DFT results

## low-density a-InGaZnO$_4$ model with ρ = 5.24 g·cm⁻³, Ga atom (neighbours O at 1.84, 1.84 and 1.84 Å; H at 1.65 Å; nearest metal Zn at 2.87 Å; 1.65 Å from the defect) at an O vacancy holding one H (charge -1; as H on metal; the missing O was bonded to 1 In, 1 Ga and 1 Zn; nearest metals Ga at 1.8 Å, Zn at 2.1 Å, In at 2.3 Å, Zn at 2.9 Å and Zn at 3.2 Å)
HSE06 on r2SCAN geometries results
remark: such values missed their lab check; a learned potential made the glass; it may ionize in a larger cell; metals trap two of the electrons, and in HSE06 such forms are almost never as stable as charge +1
NQCC C_Q for Ga-71: 23.5 MHz
asymmetry η$_Q$ of the quadrupole coupling tensor: 0.42

## 2H-WS$_2$ (space group P6$_3$/mmc), H$_{i}$
HSE06 hybrid DFT results
remark: a charge may not be stable; not checked against measurements
E$_{ZPL}$ (hole capture, initial charge 0): 1.00 eV
d$_{FC}$ (hole capture, initial charge state 0): 0.70 eV
average phonon energy for hole capture in charge state 0: 52 meV
HR factor S, lower limit (h⁺ capture, charge state 0): 13.4
classical barrier for nonradiative hole capture in charge state 0: 0.03 eV

## interstitial F in amorphous In-Ga-Zn oxide (In:Ga:Zn = 2:3:1), charge -1, as a fluoride ion, with F bonded to In at 2.08 Å, In at 2.14 Å, In at 2.63 Å
r2SCAN meta-GGA results
remark: a learned potential made the glass
largest harmonic vibrational wavenumber with only the defect atoms free to move: 450 cm-1
Bader effective charge of that F: -0.79 e

## aqueous conversion of [Fe(C3H11N2)(OH)(H2O)4]³⁺ (octahedral, sextet, ligand bound by 1 amine N, protonated at amine N) to [Fe(C3H11N2)(OH)(H2O)3]³⁺ (trigonal bipyramidal, sextet, ligand bound by 1 amine N, protonated at amine N), balanced by liquid water; ligand, in any protonation state: 1,3-diaminopropane
PBE0-D3(BJ)/SMD//B3LYP-D4 with no outer waters results
remark: not checked against measurements
change in standard Gibbs free energy at 25 °C: 22.9 kJ mol⁻¹